Computed values

At the ωB97X-D3(BJ) level, gaseous AlOF⁻ (doublet, anion of: fluorooxoaluminium) shows a Hirshfeld charge on Al of 0.12 e, a Hirshfeld charge on O of -0.73 e, a Hirshfeld charge on F of -0.39 e, a Hirshfeld ρs(Al) of 0.79, a Hirshfeld ρs(O) of 0.15 and a Hirshfeld ρs(F) of 0.06. According to ωB97X-D3(BJ), gaseous Al(OH2) (name: aquaaluminium) (remark: a structure keeps a stray imaginary mode; the neutral has a lower form) has a Hirshfeld charge on Al of -0.19 e, a Hirshfeld charge on the aqua ligand of 0.19 e, a Hirshfeld ρs(Al) of 0.95 and a Hirshfeld spin population on the aqua ligand of 0.06. According to ωB97X-D3(BJ), gaseous AlCl(NiPr2)⁻ (singlet, anion of: chloro(diisopropylamido)aluminium) has a Hirshfeld charge on Al of -0.11 e, a Hirshfeld charge on Cl of -0.39 e and a Hirshfeld charge on the diisopropylamido ligand of -0.49 e. At the ωB97X-D3(BJ) level, gaseous Al(NMe2)3⁻ (doublet, anion of: tris(dimethylamido)aluminium) (remark: the ion is at best metastable) shows a Hirshfeld charge on Al of 0.19 e, a Hirshfeld partial charge on each N(CH3)2 ligand of -0.39 e, a Hirshfeld ρs(Al) of 0.67 and a Hirshfeld spin on each dimethylamide ligand of 0.11. According to ωB97X-D3(BJ), gaseous AlH(OEt) (name: ethoxohydridoaluminium) has a Hirshfeld charge on Al of 0.39 e, a Hirshfeld (stockholder) charge of the terminal H directly attached to the central Al of -0.14 e, a Hirshfeld charge on the ethoxy ligand of -0.25 e, a Hirshfeld ρs(Al) of 0.79, a Hirshfeld spin population of the monatomic H ligand on the central Al of 0.13 and a Hirshfeld (stockholder) spin population on the OCH₂CH₃ ligand of 0.08. According to ωB97X-D3(BJ), gaseous AlH3(CO)⁻ (doublet, anion of: carbonyltrihydridoaluminium) has a Hirshfeld charge on Al of 0.15 e, a Hirshfeld partial charge on each hydrogen atom of -0.23 e, a total Hirshfeld charge of the carbon monoxide ligand of -0.45 e, a Hirshfeld ρs(Al) of 0.14, a Hirshfeld spin population per H atom of 0.00 and a Hirshfeld fragment spin population ρ_spin of the carbonyl ligand of 0.83. At the ωB97X-D3(BJ) level, gaseous Al(OH)2⁺ (singlet, cation of: dihydroxoaluminium) (remark: a structure keeps a stray imaginary mode) shows a Hirshfeld charge on Al of 1.20 e and a Hirshfeld q(OH) per ligand of -0.10 e. According to ωB97X-D3(BJ), gaseous Al(allyl)Me2⁻ (doublet, anion of: (allyl)dimethylaluminium) (remark: the ion is at best metastable) has a Hirshfeld charge on Al of 0.41 e, a Hirshfeld charge of the allyl group of -0.76 e, a Hirshfeld charge q(CH3) of each methyl ligand of -0.33 e, a Hirshfeld ρs(Al) of 0.09, a Hirshfeld spin population on the allyl ligand of 0.87 and a Hirshfeld Nα − Nβ for each methyl ligand of 0.01. According to ωB97X-D3(BJ), gaseous AlHPh⁻ (singlet, anion of: hydrido(phenyl)aluminium) has a Hirshfeld charge on Al of -0.24 e, a Hirshfeld (stockholder) charge of the terminal H directly attached to the central Al of -0.26 e and a Hirshfeld charge on the phenyl ligand of -0.50 e. According to ωB97X-D3(BJ), gaseous AlMeBr2 (name: dibromo(methyl)aluminium) has a Hirshfeld charge on Al of 0.51 e, a q_Hirshfeld(CH₃) of -0.14 e and a Hirshfeld partial charge on each bromine atom of -0.18 e. According to ωB97X-D3(BJ), gaseous AlH2(SMe)⁻ (doublet, anion of: dihydrido(methanethiolato)aluminium) has a Hirshfeld charge on Al of -0.11 e, a partial charge (Hirshfeld) per terminal H on the central Al of -0.23 e, a Hirshfeld charge on the methanethiolato ligand of -0.42 e, a Hirshfeld ρs(Al) of 0.79, a Hirshfeld atomic spin population of each lone hydrogen atom on the central aluminum of 0.04 and a Hirshfeld spin population on the methanethiolato ligand of 0.12. At the ωB97X-D3(BJ) level, gaseous AlH2(nBu)⁻ (doublet, anion of: butyldihydridoaluminium) shows a Hirshfeld charge on Al of -0.11 e, a partial charge (Hirshfeld) per terminal H on the central Al of -0.25 e, a Hirshfeld charge on the butyl ligand of -0.40 e, a Hirshfeld ρs(Al) of 0.81, a Hirshfeld atomic spin population of each lone hydrogen atom on the central aluminum of 0.04 and a Hirshfeld spin population on the butyl ligand of 0.10. According to ωB97X-D3(BJ), gaseous Al(OiPr)3⁻ (doublet, anion of: triisopropoxoaluminium) has a Hirshfeld charge on Al of 0.24 e, a least positive Hirshfeld charge on one isopropoxo ligand of -0.42 e, a most positive Hirshfeld charge on one isopropoxo ligand of -0.41 e, a Hirshfeld ρs(Al) of 0.76, a lowest Hirshfeld spin population on one isopropoxo ligand of 0.07 and a highest Hirshfeld spin population on one isopropoxo ligand of 0.11. At the ωB97X-D3(BJ) level, gaseous Al(NH2)⁺ (doublet, cation of: amidoaluminium) shows a Hirshfeld charge on Al of 1.00 e, an amido ligand charge (Hirshfeld) of 0.00 e, a Hirshfeld ρs(Al) of 0.88 and an amido ligand spin population (Hirshfeld) of 0.12. At the ωB97X-D3(BJ) level, gaseous AlPhCl⁺ (singlet, cation of: chloro(phenyl)aluminium) shows a Hirshfeld charge on Al of 0.89 e, a Hirshfeld charge on the phenyl ligand of 0.15 e and a Hirshfeld charge on Cl of -0.04 e. At the ωB97X-D3(BJ) level, gaseous AlMe(OAc)⁻ (singlet, anion of: (acetato)(methyl)aluminium) shows a Hirshfeld charge on Al of -0.16 e, a q_Hirshfeld(CH₃) of -0.39 e and a Hirshfeld charge on the acetato ligand of -0.45 e.